Calculated properties

Mg substituting for Al at the Σ3 (111)[1-10] symmetric tilt grain boundary in CsCl-type RhAl, one solute atom per 0.61 nm²
functional: PBEsol
remark: not checked against measurements
energy change on moving the solute from a substitutional site in bulk RhAl to the most stable segregation site: 0.08 eV